formula & symmetry & functional & remark & result \\
\hline
cubic Bi$_2$O$_3$ & Pa$\bar{3}$, no. 205 & r²SCAN & - & decomposition energy (negative if stable) 28 meV per atom \\
triclinic FeGe$_{16}$Si$_6$O$_{44}$(PO$_4$) & P1, no. 1 & r²SCAN & - & decomposition energy (negative if stable) 62 meV per atom \\
cubic Pb$_2$AlNbO$_6$ & Fm$\bar{3}$m, no. 225 & r²SCAN & with spin-orbit coupling & decomposition energy (negative if stable) 55 meV per atom \\
EuRhAsF & P4/nmm & r²SCAN & - & decomposition energy (negative if stable) -52 meV per atom; electronic density of states at the Fermi level N(E$_F$) 0.46 per eV per atom \\
monoclinic CsK$_6$Lu$_7$Hf$_5$O$_{24}$ & C2/m, no. 12 & r²SCAN & - & decomposition energy (negative if stable) 63 meV per atom \\
orthorhombic NiPtPb$_3$ & Pnma, no. 62 & r²SCAN & with spin-orbit coupling & decomposition energy (negative if stable) 89 meV per atom \\
trigonal Au$_3$Ti$_6$N$_4$ & P$\bar{3}$1m, no. 162 & r²SCAN & with spin-orbit coupling & decomposition energy (negative if stable) 45 meV per atom \\
monoclinic Ag$_{14}$Hg$_7$RuSi$_6$O$_{28}$ & C2, no. 5 & r²SCAN & with spin-orbit coupling & decomposition energy (negative if stable) 103 meV per atom \\
triclinic Ca$_{18}$Mg$_5$PtO$_{24}$ & P$\bar{1}$, no. 2 & PBE0 & with spin-orbit coupling & decomposition energy (negative if stable) 106 meV per atom \\
triclinic Cu$_{15}$B$_{16}$HSe$_{31}$S & P1, no. 1 & r²SCANh & - & decomposition energy (negative if stable) 18 meV per atom \\
triclinic Li$_2$Ni$_2$Mo$_3$O$_{12}$ & P$\bar{1}$, no. 2 & r²SCAN+U & - & decomposition energy (negative if stable) 13 meV per atom \\
orthorhombic Ba$_2$Fe$_2$O$_5$ & Cccm, no. 66 & r²SCAN+U & - & decomposition energy (negative if stable) 25 meV per atom \\